First-principles data

[transition-state theory on ωB97M-V//r2SCAN+rVV10] amorphous SiO2 with 4.1 OH/nm², reaction O-H* + Ru(C6H6)(chd) → O-Ru(C6H6)(chd·H)* (Ru(C6H6)(chd) = (benzene)(1,3-cyclohexadiene)ruthenium) at a full inhibitor layer of bis(dimethylamino)dimethylsilane (bound by SiMe2(NMe2)2 + H* → SiC4H12N* + C2H7N; 2.1 per nm²), less one molecule per cell,, 1.45 nm² periodic slab, gas held at 10 Pa (remark: not checked against measurements; from a constrained structure, not a true saddle; one patch of a glass that a learned potential made; the reference layer relaxed to a lower form; the slab has a lower form; with estimated vibrations): Arrhenius activation energy of the reaction from the adsorbed state (250 °C) = 2.01 eV, log10 of the rate constant of the reaction from the adsorbed state in s⁻¹ (250 °C) = -6.8, log10 of the reverse rate constant in s⁻¹ (250 °C) = -1.3, log10 of the forward rate per site in s⁻¹, ignoring the reverse reaction (250 °C) = -12.6
[transition-state theory on optB88-vdW//r2SCAN+rVV10] clean ruthenium (0001) surface, reaction WCl5 → WCl3* + Cl* + Cl* (in which further bonds part too), 1.01 nm² periodic slab, gas held at 10 Pa (remark: r2SCAN+rVV10 missed its lab check on sticking probabilities): Arrhenius activation energy of the reaction from the adsorbed state (250 °C) = 0.17 eV, log10 of the rate constant of the reaction from the adsorbed state in s⁻¹ (250 °C) = 11.1, log10 of the reaction probability per collision (250 °C) = 0.0